crystal, space group, theory, result
SrNi3Cu9, C2/m, r2SCAN, Ni 3d orbital occupancy per atom 9.0; barycentre of the filled part of the Ni 3d band referenced to the Fermi energy -1.57 eV; Cu 3d orbital occupancy per atom 9.8; barycentre of the filled part of the Cu 3d band referenced to the Fermi energy -2.96 eV
In2TbRbI6, "R3, no. 146", r2SCAN+rVV10, Rb 4p orbital occupancy per atom 6.0; normalized first moment of the occupied Rb 4p projected density of states about the VBM -10.85 eV; Tb 5d orbital occupancy per atom 1.8; In 5s orbital occupancy per atom 1.9; normalized first moment of the occupied In 5s projected density of states about the VBM -2.84 eV; In 5p orbital occupancy per atom 1.0
Ta6Al8O27F, "P1, no. 1", r2SCAN, F 2p orbital occupancy per atom 5.6; normalized first moment of the occupied F 2p projected density of states about the VBM -5.40 eV
PdNi2Si2, "C2/m, no. 12", r2SCAN, Ni 3d orbital occupancy per atom 8.9; barycentre of the filled part of the Ni 3d band referenced to the Fermi energy -2.57 eV; Pd 4d orbital occupancy per atom 9.3; barycentre of the filled part of the Pd 4d band referenced to the Fermi energy -3.98 eV; Si 3p orbital occupancy per atom 2.9; barycentre of the filled part of the Si 3p band referenced to the Fermi energy -4.95 eV
RuVTi2, "P4/mmm, no. 123", r2SCAN, Ti 3d orbital occupancy per atom 2.9; barycentre of the filled part of the Ti 3d band referenced to the Fermi energy -2.05 eV; V 3d orbital occupancy per atom 3.9; barycentre of the filled part of the V 3d band referenced to the Fermi energy -1.80 eV; Ru 4d orbital occupancy per atom 7.4; barycentre of the filled part of the Ru 4d band referenced to the Fermi energy -2.74 eV
Gd2Cu2Cd, P4/mbm, r2SCAN, Gd 5d orbital occupancy per atom 2.5; barycentre of the filled part of the Gd 5d band referenced to the Fermi energy -1.98 eV; Gd 4f orbital occupancy per atom 7.0; barycentre of the filled part of the Gd 4f band referenced to the Fermi energy -5.46 eV; Cu 3d orbital occupancy per atom 9.7; barycentre of the filled part of the Cu 3d band referenced to the Fermi energy -3.30 eV
LiP7, "I4_1/acd, no. 142", r2SCAN, P 3p orbital occupancy per atom 3.4; normalized first moment of the occupied P 3p projected density of states about the VBM -3.73 eV
Ba3Ti2NbO9, P-3m1, r2SCAN+U, Ba 5p orbital occupancy per atom 5.9; barycentre of the filled part of the Ba 5p band referenced to the Fermi energy -13.05 eV; Ti 3d orbital occupancy per atom 2.0; barycentre of the filled part of the Ti 3d band referenced to the Fermi energy -4.94 eV; Nb 4d orbital occupancy per atom 2.6; barycentre of the filled part of the Nb 4d band referenced to the Fermi energy -6.08 eV
Ag2CuMg3, "P4/mmm, no. 123", r2SCAN, Cu 3d orbital occupancy per atom 9.9; barycentre of the filled part of the Cu 3d band referenced to the Fermi energy -3.10 eV; Ag 4d orbital occupancy per atom 9.9; barycentre of the filled part of the Ag 4d band referenced to the Fermi energy -5.42 eV
Ag2SrLi2Sb2, "R-3m, no. 166", r2SCAN, Ag 4d orbital occupancy per atom 9.9; barycentre of the filled part of the Ag 4d band referenced to the Fermi energy -5.28 eV; Sb 5s orbital occupancy per atom 1.7; barycentre of the filled part of the Sb 5s band referenced to the Fermi energy -9.78 eV; Sb 5p orbital occupancy per atom 4.6; barycentre of the filled part of the Sb 5p band referenced to the Fermi energy -2.66 eV
C13H9NO2, "P2_1, no. 4", r2SCAN+rVV10, C 2p orbital occupancy per atom 2.7; normalized first moment of the occupied C 2p projected density of states about the VBM -5.16 eV; H 1s orbital occupancy per atom 0.7; normalized first moment of the occupied H 1s projected density of states about the VBM -6.41 eV; O 2p orbital occupancy per atom 4.3; normalized first moment of the occupied O 2p projected density of states about the VBM -4.51 eV
IrCe7Br12, "R-3, no. 148", r2SCAN+U, Br 4p orbital occupancy per atom 5.4; barycentre of the filled part of the Br 4p band referenced to the Fermi energy -5.26 eV